Computed values

transition-state theory on rev-vdW-DF2//r²SCAN+rVV10 predicts that the etch step NF3(g) → F (on 1 Ir) + NF2 (on 1 Ir) (NF3 breaking its N-F bond) on clean Ir(111) (1.02 nm² surface cell) (remark: not checked against measurements) has a log10 of the rate of crossing the barrier in s⁻¹ (from the gas at 1 Torr, per free site, 25 °C) of 4.6, a log10 of the rate of crossing the barrier in s⁻¹ (from the gas at 1 Torr, per free site, 250 °C) of 3.2 and a log10 of the rate of crossing the barrier in s⁻¹ (from the gas at 1 Torr, per free site, 600 °C) of 2.7. ωB97M-V//ωB97X-D3(BJ) predicts that gaseous TaCl5(NCMe) (name: (acetonitrile)pentachlorotantalum) (remark: not checked against measurements) has an adiabatic ionization energy of 9.39 eV, a vertical electron affinity of 1.91 eV, an adiabatic electron affinity of 2.25 eV and an anion vertical detachment energy of 2.54 eV. PBE0-D3(BJ) on r²SCAN+rVV10 geometries gives one HF molecule in hydrogenated amorphous silicon carbonitride (SiCN:H) with 39% H (modelled as Si36N22C28H54) (at one cell's lowest site, centred 2.23 Å from the nearest atom of the undisturbed glass, closest contact H to N 1.54 Å) (remark: not checked against measurements; the glass is a bond-switching model; for the intact gas, which may also react with the glass) a solution energy (from the free gas, negative if bound) of -0.78 eV. HSE06-D3(BJ)//r²SCAN+rVV10 gives the reaction H* → H(g) (desorption of a radical) at a surface N adatom on GaN(0001)-(2×2):H with N adatoms (1.05 nm² surface cell) (remark: not checked against measurements) a desorption energy of 4.96 eV. HSE06 on r²SCAN+rVV10 geometries predicts that a 180° domain wall on the (010) plane of Pca2_1 HfO2 (with the tetragonal pattern reversed and the polar layers shifted by half a cell, at -2% biaxial strain across the polar axis) (remark: not checked against measurements) has a theoretical band gap (of a single domain, on the supercell's k-mesh) of 6.11 eV, a theoretical band gap (with the walls, on the supercell's k-mesh) of 5.25 eV, a valence band edge relative to a single domain's of 0.56 eV and a conduction band edge relative to a single domain's of -0.29 eV. ωB97M-V//ωB97X-D3(BJ) gives the gas-phase complex formed between RhCl(CO)2 and HN(CH3)2 before protolysis releases HCl and leaves Rh(N(CH3)2)(CO)2 (S = 0) (remark: not checked against measurements) an enthalpy at 298 K relative to the separated reactants of -170.8 kJ/mol. DFT-r2SCAN predicts that fluorite-type platinum dialuminide [Fm-3m, No. 225] (remark: not checked against measurements) has an electron-phonon coupling constant λ of 0.428, a transport electron-phonon coupling constant λ_tr of 0.413 and a logarithmic average phonon energy ω_log of 16.3 meV. HSE06 ΔSCF gives a Si atom (bonded to 4 Si at 2.33 to 2.35 Å; 2.9 Å into the Si0.75Ge0.25 from the interface) in a stack of SiO2 on (110)-oriented Si0.75Ge0.25 strained to match the silicon lattice (remark: atoms' shifts narrowly missed their lab check; one small model of the interface; the frozen core made Si's shifts 12% too large in test molecules) a core-level Si 2p binding-energy shift (relative to the mean line inside the Si0.75Ge0.25) of -0.13 eV. r²SCAN+rVV10 predicts that wurtzite GaN containing 4.17 at.% boron relative to total cations ((0001) layer under equibiaxial strain of -1%, one Ga46B2N48 special quasi-random cell, domain-wall-free polarity inversion through the h-BN-like layered structure) has a spontaneous polarization (half the charge switched along c) of 140.6 μC/cm², a mean travel of the anions relative to the cations of 1.299 Å and an effective charge of an anion over its travel of -2.94 e. DFT-r2SCAN predicts that an O atom (bonded to 1 In and 2 Ga; 2.74 Å from the defect) at interstitial H (charge +1; as a hydroxyl; nearest metals Ga at 2.4 Å, In at 2.6 Å, Zn at 2.6 Å, Ga at 2.8 Å and In at 3.1 Å) in amorphous In-Ga-Zn oxide (In:Ga:Zn = 3:2:1) (remark: not checked against measurements; a learned potential made the glass; without the cell's charged background, about 0.2 eV higher per unit of positive charge; with the core hole its sign may differ) has an initial-state O 1s binding-energy shift (relative to its element's mean in the defect-free film) of -0.49 eV and an initial-state O 1s binding-energy shift (relative to the same atom without the defect) of 0.10 eV. r²SCAN+rVV10 predicts that ZrO2 (polar orthorhombic, Pca2_1) co-doped with Gd on 6.25% and Sc on 6.25% of cation sites, with charge-compensating vacancies on 3.12% of the O sublattice (zero external stress, single Zr28Gd2Sc2O62 SQS cell, lowest-lying free (unconstrained) switching path found, 32-f.u. cell) (remark: not checked against measurements; a more distorted form of the stress-free polar phase is lower) has a switching barrier of 17.0 meV per formula unit. DFT-HSE06 gives C in an interstitial position in diamond cubic silicon (lowest-energy structure taken separately for each charge) a relaxation volume (charge 0) of 7.8 Å³, a slope of the formation energy with tensile biaxial strain in the (001) plane (charge 0, minimum over orientations) of -150 meV/%, a slope of the formation energy with tensile biaxial strain in the (001) plane (charge 0, maximum over orientations) of 119 meV/%, a slope of the formation energy with tensile strain under uniaxial stress along [110] (charge 0, minimum over orientations) of -70 meV/% and a slope of the formation energy with tensile strain under uniaxial stress along [110] (charge 0, maximum over orientations) of 105 meV/%. transition-state theory on r²SCAN+rVV10 predicts that the reaction N-H* + SiMe3(NMe2) → N-SiMe2(NMe2)* + CH4 (first ligand exchange) on β-Si3N4(0001) with mixed NH2 (6.0 per nm²) and NH (6.0 per nm²) termination (1.50 nm² surface cell) (remark: this method missed its lab check on barriers) has a log10 of the rate constant of crossing the barrier in s⁻¹ (from the adsorbed state, 100 °C) of -21.0, a log10 of the rate constant of crossing the barrier in s⁻¹ (from the adsorbed state, 200 °C) of -14.3, a log10 of the rate constant of crossing the barrier in s⁻¹ (from the adsorbed state, 300 °C) of -10.0 and a log10 of the rate constant of crossing the barrier in s⁻¹ (from the adsorbed state, 400 °C) of -6.9. r²SCAN+rVV10 predicts that lone platinum adatom on suspended monolayer 1H-MoTe2 with one oxygen dopant replacing an Te atom of the upper face (remark: not checked against measurements; a trap on the path costs more to leave; from below, a trap on the path costs more to leave) has a barrier to pass through the sheet from where it lands (from above) of 0.49 eV and a barrier to pass through the sheet from where it lands (from below) of 0.78 eV. rev-vdW-DF2 gives the transition state for diffusion of C into the Si-terminated TaSi2(10-12) surface (1.0 C atoms/nm², between its most stable site on the surface and that up to 2.15 Å deep) a vibrational frequency of C in the fixed host (lower of two modes across the path) of 389 cm⁻¹ and a vibrational frequency of C in the fixed host (higher of two modes across the path) of 974 cm⁻¹. one-shot HSE06 on r²SCAN+rVV10 orbitals and geometries gives a free-standing (111) film of 2 cation layers cut from monoclinic (P21/c) ZrO2 (with 4 H2O taken up on each face per 49 Å² cell) (remark: not checked against measurements; sensitive to the arrangement of H; the k-mesh can miss a band edge) an ionisation energy (mean of both faces) of 7.26 eV, an electron affinity (mean of both faces) of 1.45 eV and a theoretical band gap (counting any surface states) of 5.82 eV. r²SCAN+rVV10 predicts that CH4 adsorbate on F-modified α-cristobalite SiO2(101) (F: 4.9 nm⁻²) (adsorbed as the whole molecule, 0.61 per square nanometre) has a shortest nonbonded distance from adsorbate H to surface O of 2.76 Å and a largest change in C-H bond length on adsorption of 0.001 Å. LAK + Landauer transport predicts that the CsCl-type NiAl Σ3 (112)[1-10] symmetric tilt boundary with Cu replacing Ni (solute coverage 1.24 atoms/nm²) (remark: the same calculation in r2SCAN missed its lab check on pure metals' clean boundaries; may not be converged) has a specific resistance added to the clean boundary's of 0.007 fΩ m², a specific resistance of 0.313 fΩ m², a mean electron reflection probability of 24.7 % and a Landauer conductance per area of 0.7878 ×10¹⁵ S/m². HSE06+rVV10 on r²SCAN+rVV10 geometries predicts that an isolated Ni atom on suspended defect-free single-layer h-BN, strained 6% biaxially in tension (remark: not checked against measurements) has a barrier to pass through the sheet from where it lands of 2.11 eV. LC-ωPBE-D3(BJ)/SMD//B3LYP-D4 gives the aqueous reaction of water with the SiGe model cluster SiH(SiH3)2-GeH3 that breaks the Si–Ge bond (direct mechanism in pure water, no adduct, 3 extra explicit H2O) (remark: this method missed its lab check; the change with temperature is unreliable; ωB97M-V's barriers for Ge and SiGe are far above those from measured etch rates) a log10 of the Eyring rate per bond in s⁻¹ (80 °C, in pure water) of -10.5 and a log10 of the Eyring rate per bond in s⁻¹ (160 °C, in pure water) of -7.6. r²SCAN with HSE06 band edges gives N incorporated on the O sublattice in HZO [P21, No. 4] (chemically ordered alloy, host site 2a with 2 Zr/1 Hf/1 O coordination, d_avg = 2.21 Å) (remark: a charge may not be stable; the host's gap may be too narrow; this method missed its lab check) a transition level above valence band (+3/+2) of 1.44 eV, a transition level below conduction band (+3/+2) of 4.27 eV, a transition level above valence band (+2/+1) of 1.61 eV, a transition level below conduction band (+2/+1) of 4.09 eV, a transition level above valence band (+1/0) of 1.66 eV and a transition level below conduction band (+1/0) of 4.04 eV. HSE06 on r²SCAN geometries gives an O atom (bonded to 2 In, 1 Ga and 1 Zn; 3.51 Å from the defect) at interstitial H (charge -1; as H on metal; nearest metals In at 1.7 Å, Ga at 2.4 Å, In at 2.6 Å, In at 3.1 Å and In at 3.2 Å) in amorphous InGaZnO4 (remark: such values missed their lab check; a learned potential made the glass; usually not the lowest form at this charge) a quadrupole coupling C_Q of ¹⁷O of -2.19 MHz. ωB97M-V//ωB97X-D3(BJ) predicts that the GeF2Cl + Cl⁺ dissociation channel of isolated GeF2Cl2⁺ (remark: not checked against measurements) has a dissociation energy at 0 K of 4.81 eV. LAK on r²SCAN geometries predicts that P42/mnm SnO2 containing 8.6×10²⁰ Nb atoms/cm³ in place of 3.12% of the Sn atoms (periodic dopants in charge state q = 0, undoped lattice parameters from r2SCAN, w/o SOC) (remark: the same calculation in HSE06 missed its lab check; dopant states pin the Fermi level, so the carrier count is an estimate) has a Fermi level above the valence band edge of 2.820 eV, a rise of the absorption edge of 0.706 eV, an optical effective mass of the electrons of 0.315 m_e and a unscreened plasma energy of 1.06 eV.